Computed values

Q: What does r²SCAN+rVV10 give for IrBaO$_5$ (space group #2)?
A: The rigidity modulus is 32 GPa and the E-modulus is 83 GPa.

Q: What does r²SCAN give for Na$_4$Ga$_3$Ge$_3$O$_{13}$H (space group #161)?
A: The rigidity modulus is 19 GPa and the E-modulus is 52 GPa.

Q: What does r²SCAN+U give for delafossite silver cobalt oxide (space group #166)?
A: The rigidity modulus is 59 GPa and the E-modulus is 160 GPa.

Q: What does r²SCAN+U+rVV10 give for TiWO$_{10}$P$_2$ (space group #85)?
A: The rigidity modulus is 62 GPa and the E-modulus is 141 GPa.

Q: What does r²SCAN give for ZnNi$_2$Fe (space group #51)?
A: The rigidity modulus is 66 GPa and the E-modulus is 176 GPa.

Q: What does r²SCAN give for CdSc$_4$HfAs$_6$O$_{24}$ (space group #44)?
A: The rigidity modulus is 72 GPa and the E-modulus is 187 GPa.

Q: What does r²SCAN+rVV10 give for ZnBeAsI (space group #9)?
A: The rigidity modulus is 25 GPa and the E-modulus is 64 GPa.

Q: What does r²SCAN give for GdAg24InAl6F48 (space group P1)?
A: The rigidity modulus is 10 GPa and the E-modulus is 30 GPa.

Q: What does r²SCAN give for Al$_8$Ag$_{55}$Mo (space group #123)?
A: The rigidity modulus is 30 GPa and the E-modulus is 82 GPa.

Q: What does r²SCAN give for CrLu$_2$O$_6$ (space group #7)?
A: The rigidity modulus is 51 GPa and the E-modulus is 132 GPa.

Q: What does r²SCAN give for VAuO$_3$ (space group #62)?
A: The rigidity modulus is 7 GPa and the E-modulus is 16 GPa.

Q: What does r²SCAN+rVV10 give for BeMgTe$_2$ (space group #29)?
A: The rigidity modulus is 23 GPa and the E-modulus is 58 GPa.

Task: estimate the r²SCAN+rVV10 result for GaAsO$_3$ (space group #182).
Answer: rigidity modulus 30 GPa and E-modulus 77 GPa

Q: What does r²SCAN+rVV10 give for rhombohedral ordered In$_{0.5}$Al$_{0.5}$Br$_3$ (space group R3)?
A: The rigidity modulus is 10 GPa and the E-modulus is 26 GPa.

Task: estimate the r²SCAN+U result for Ni$_7$Na$_4$O$_{16}$ (space group #2).
Answer: rigidity modulus 45 GPa and E-modulus 115 GPa

Task: estimate the r²SCAN result for Zn$_3$Hg$_2$GeP$_2$Se$_4$ (space group #115).
Answer: rigidity modulus 27 GPa and E-modulus 70 GPa

Task: estimate the r²SCAN result for InZn$_5$Te$_6$ (space group #160).
Answer: rigidity modulus 22 GPa and E-modulus 58 GPa

Q: What does r²SCAN+rVV10 give for In$_2$Mg$_5$ (space group #72)?
A: The rigidity modulus is 22 GPa and the E-modulus is 56 GPa.

Task: estimate the r²SCAN result for ScYSb (space group #129).
Answer: rigidity modulus 47 GPa and E-modulus 116 GPa

Task: estimate the r²SCAN result for CdCuLiGeS$_4$ (space group #7).
Answer: rigidity modulus 23 GPa and E-modulus 60 GPa

Task: estimate the r²SCAN result for Hf3SiN (space group Cmcm).
Answer: rigidity modulus 111 GPa and E-modulus 277 GPa

Task: estimate the r²SCAN result for Sc$_4$SeS$_3$ (space group #65).
Answer: rigidity modulus 56 GPa and E-modulus 141 GPa

Task: estimate the r²SCAN+rVV10 result for Cs6Ag3Ta2SbTe12 (space group Cc).
Answer: rigidity modulus 3 GPa and E-modulus 9 GPa

Q: What does r²SCAN give for Ni8IrAl8Si2 (space group R-3m)?
A: The rigidity modulus is 83 GPa and the E-modulus is 215 GPa.